First-principles data

A H–Mg defect pair (H_i–Mg_Al) in sapphire (alumina) (total magnetic moment 1 μB for q = -1 and 0 μB for q = -2, metastable configuration at q = -1) was studied in HSE06 (remark: one charge is never the lowest (negative U); the pair isn't bound at some charges), where its ΔQ (-1/-2) equals 2.58 amu^½ Å and its maximum displacement of any atom between the q = -1 and q = -2 geometries equals 0.29 Å.